DFT results

diamond cubic Si, Mg(i), in its lowest form at each charge by DFT-HSE06 => relaxation volume (charge +2, Fermi level at the valence band top) 13.8 Å³, relaxation volume (charge +2, Fermi level at the conduction band bottom) 8.1 Å³, slope of the formation energy with tensile biaxial strain in the (001) plane (charge +2, Fermi level at the valence band top) -106 meV/%, slope of the formation energy with tensile strain under uniaxial stress along [110] (charge +2, Fermi level at the valence band top) -50 meV/%
rhombohedral perovskite AlLaO3, V(La)-V(O) complex, in its lowest form at each charge by DFT-HSE06 (remark: rough, as the host's stress is far from linear; not checked against measurements) => relaxation volume (charge -1, Fermi level at the valence band top) -0.9 Å³, relaxation volume (charge -1, Fermi level at the conduction band bottom) 0.5 Å³, slope of the formation energy with tensile biaxial strain in the (001) plane (charge -1, Fermi level at the valence band top) 94 meV/%, slope of the formation energy with tensile strain under uniaxial stress along [100] (charge -1, Fermi level at the valence band top, minimum over orientations) -41 meV/%, slope of the formation energy with tensile strain under uniaxial stress along [100] (charge -1, Fermi level at the valence band top, maximum over orientations) 52 meV/%